According to DFT-HSE06, a Ga dangling bond (backed by two As and one O) with added O near the interface of Al2O3 on cation-terminated In0.5Ga0.5As(001) (0.4 Å deep in In0.5Ga0.5As, from interface 1 at its cation-terminated top (001) face bordering Al2O3) (remark: one site in one model; a lower structure may be missing; the passivant also bonds to other atoms; includes a wider rearrangement of the stack; this method missed its lab check) has a trap energy E_T − E_V for the +1/-1 transition, with respect to the In0.5Ga0.5As valence band of 0.44 eV.
According to DFT-r2SCAN, V_As near the In0.5Al0.5As/In0.5Ga0.5As(001) interface, with the In0.5Al0.5As pseudomorphic (9.5 Å from interface 2 on the In0.5Ga0.5As side, at a site with 2 Ga and 2 In nearest neighbours) (remark: one site in one model; one charge is only metastable; the defect moves or rebonds away from this site; not converged with the cell's size; the same calculation in HSE06 missed its lab check) has a trap energy E_T − E_V for the -1/-3 transition, with respect to the In0.5Ga0.5As valence band of 0.81 eV and a trap energy E_T − E_V for the -2/-3 transition, with respect to the In0.5Ga0.5As valence band of 0.75 eV.